DFT results

r2SCAN gives hafnium at the coincidence-lattice interface of copper (111) with the nitrogen-terminated (0001) face of WC-type TaN (Cu replaced by a solute atom 0.5 Å from the interface, coverage one solute per 0.66 nm², 4 and 3 surface cells matched, relative rotation 30°, TaN strained -0.6% and -0.6%) (remark: not checked against measurements; an idealized interface, with no sites tried inside the TaN; may depend strongly on the coverage; the two sides sheared, so it depends on the coverage) an E_seg relative to a substitutional site in bulk Cu (negative if bound) of -3.06 eV. r2SCAN predicts that Fe segregated at the Σ5 (210)[001] symmetric tilt grain boundary in fcc Cu (substitutional at the most compressed Cu site, one solute per 0.86 nm²) (remark: this method missed its lab check) has an E_seg relative to a substitutional site in bulk Cu (negative if bound) of 0.00 eV. r2SCAN gives Zn at the Cu(111)/C-terminated 3C-SiC(-1-1-1) coincidence interface (Cu replaced by a solute atom 0.9 Å from the interface, coverage one solute per 0.72 nm², 13 and 9 surface cells matched, relative rotation 13.9°, SiC strained -1.4% and -1.4%) (remark: not checked against measurements; an idealized interface, with no sites tried inside the SiC) an E_seg relative to a substitutional site in bulk Cu (negative if bound) of -0.07 eV. r2SCAN gives As at the Cu/TiN coincidence phase boundary with (111) planes facing each other and N-terminated TiN (solute coverage 1 atom per 0.66 nm², 4:3 coincidence cell, 30° rotation, TiN strained -2.4% and -2.4%) (remark: not checked against measurements; an idealized interface, with no sites tried inside the TiN) a solute segregation energy to the lowest-energy site from a substitutional site in bulk Cu (negative if bound) of 0.12 eV. PBEsol gives Sc at the coincidence interface of Cu(111) with Ru(0001) (one solute atom per 0.72 nm², matched at 13:12 surface cells, rotated by 16.1°, Ru strained by -2.7% and -2.7%) (remark: not checked against measurements; an idealized interface, with no sites tried inside the Ru) a solute segregation energy to the lowest-energy site from a substitutional site in bulk Cu (negative if bound) of -0.65 eV. r2SCAN predicts that nickel at the commensurate interface between Cu(111) and the Ta-terminated (0001) surface of trigonal Ta2N (Cu replaced by a solute atom 3.2 Å from the interface, coverage one solute per 0.72 nm², 13 and 9 surface cells matched, relative rotation 13.9°, Ta2N strained -1.2% and -1.2%) (remark: not checked against measurements; an idealized interface, with no sites tried inside the Ta2N) has an E_seg relative to a substitutional site in bulk Cu (negative if bound) of 0.05 eV. r2SCAN predicts that palladium segregated at the Cu(111)∥Al-terminated wz-AlN(0001) coincidence interface (Cu replaced by a solute atom 1.3 Å from the interface, coverage one solute per 0.72 nm², 13 and 9 surface cells matched, relative rotation 13.9°, AlN strained -2.2% and -2.2%) (remark: not checked against measurements; an idealized interface, with no sites tried inside the AlN) has an E_seg relative to a substitutional site in bulk Cu (negative if bound) of -0.26 eV. RPBE predicts that Ga at the coincidence interface of Cu(111) with β-Si3N4(0001) (one solute atom per 0.50 nm², matched at 9:1 surface cells, rotated by 0°, Si3N4 strained by -0.3% and -0.3%) (remark: not checked against measurements; an idealized interface, with no sites tried inside the Si3N4) has a solute segregation energy to the lowest-energy site from a substitutional site in bulk Cu (negative if bound) of -0.17 eV.